| Compound | Symmetry | Case | Theory | Result |
|---|---|---|---|---|
| C12H9ClMnN8 | P-1, no. 2 | - | r2SCAN+rVV10 shifted to the HSE06 gap | real part of the refractive index at 589 nm with the electric field 42° off the a axis 1.69; 589 nm refractive index along an indicatrix axis inclined at 46° to b 2.09; 589 nm refractive index along an indicatrix axis inclined at 49° to b 2.28 |
| WNiRh | Imm2, no. 44 | - | r2SCAN | mean atomic volume 13.3 A^3/atom |
| Sc4GeSiN2 | P-6m2, no. 187 | - | r2SCAN | mean atomic volume 15.2 A^3/atom |
| KCa2PuO6 | R3 | - | r2SCAN | theoretical Eg (direct) 2.29 eV; theoretical band gap including spin-orbit coupling 1.74 eV |
| TaFeRuGe | F-43m, no. 216 | - | r2SCAN | unscreened Drude plasma energy 2.61 eV; lowest plasmon frequency 21.82 eV; total solar absorptance of an opaque surface 50 %; visible light transmittance of a 10 nm film 22 %; average interband ε₂ between 800 and 2500 nm 25 |
| Rh2MnAl | P4/mmm, no. 123 | - | r2SCAN | electric field gradient (EFG) Vzz at aluminum nuclei 0.52 ×10²¹ V/m²; quadrupole asymmetry parameter for aluminum 0.00; magnitude of the Al quadrupole coupling constant 1.84 MHz; maximum aluminum nuclear quadrupole resonance (NQR) frequency 0.553 MHz |
| Sr3Mn2RhO9 | P-3m1, no. 164 | - | r2SCAN+U | optical absorption per unit volume of a small spherical particle in water between 400 and 700 nm 19 μm²/μm³; optical absorption per unit volume of a small spherical particle in water between 700 and 1350 nm 15 μm²/μm³ |
| Pb4SBr6 | Cm, no. 8 | - | r2SCAN+rVV10 | effective mass of electrons along the crystallographic b axis 0.26 m_e; effective electron mass at 9° to the a* axis 0.39 m_e; electron effective mass me* at 9° from c 0.58 m_e |
| Na3ScTi2Se6 | C2/m, no. 12 | - | r2SCAN shifted to the HSE06 gap | n(589 nm) at 9° from c 2.56; refractive index (589 nm, nearly ⊥ bc plane) 3.32; n (E ∥ b, λ = 589 nm) 3.73 |
| C16H22Cl6F2N2Sn | P-1, no. 2 | 119Sn Mössbauer spectrum | r2SCAN+rVV10 | isomer shift at Sn nuclei (CaSnO3 or SnO2 standard) 0.67 mm/s; Sn quadrupole splitting -0.32 mm/s; electric field gradient (EFG) Vzz at tin nuclei 3.42 ×10²¹ V/m²; quadrupole asymmetry parameter for tin 0.96 |
| Rb4Pa3NpS12 | Im-3m, no. 229 | - | r2SCAN+rVV10 | me* 1.60 m_e |
| NdRh4B4 | P42/nmc | - | r2SCAN | optical absorption per unit volume of a small spherical particle in water between 400 and 700 nm 14 μm²/μm³; optical absorption per unit volume of a small spherical particle in water between 700 and 1350 nm 5.1 μm²/μm³ |
| BaScO2F | P4/mmm, no. 123 | - | r2SCAN | shear modulus G 80.2 GPa; Young modulus 199 GPa; Poisson ratio (ν) 0.24; mass density 5.37 g/cc; bulk modulus under hydrostatic loading 128 GPa; universal anisotropy index (5G_V/GR + KV/KR − 6) 0.16 |
| Eu2MgIrO6 | P2_1/c, no. 14 | - | r2SCAN | ⟨V_Bader⟩(Eu) 15.2 Å³; ⟨V_Bader⟩(Mg) 4.4 Å³; ⟨V_Bader⟩(Ir) 11.3 Å³; ⟨V_Bader⟩(O) 12.1 Å³ |
| YNiRuSi2 | I-4m2, no. 119 | - | r2SCAN | stiffness coefficient c11 256 GPa; stiffness coefficient c12 118 GPa; stiffness coefficient c13 103 GPa; stiffness coefficient c33 248 GPa; stiffness coefficient c44 104 GPa; stiffness coefficient c66 125 GPa |
| CoGaO3 | R-3 | - | r2SCAN+U | energy separation between the two highest valence bands 0.08 eV |